DFT results

1. YAG (Y3Al5O12), rhodium-for-yttrium substitution: HSE06 d_min(Rh–O), q = +2 2.01 angstrom, rhodium displacement from the lattice site in the +2 charge state 0.39 angstrom, d_min(Rh–O), q = +1 2.00 angstrom, rhodium displacement from the lattice site in the +1 charge state 0.49 angstrom, d_min(Rh–O), q = 0 2.08 angstrom, rhodium displacement from the lattice site in the 0 charge state 0.28 angstrom